- clean Al(111) single-crystal surface, ordered monolayer of the phosphonic acid C10H6F17O3P (R-PO(OH)2 → RPO3* + H2, R = 1H,1H,2H,2H-perfluorodecyl), 2.42 molecules per nm², 1 per cell: rev-vdW-DF2 (remark: not checked against measurements) substrate workfunction (WF) before SAM deposition 4.27 eV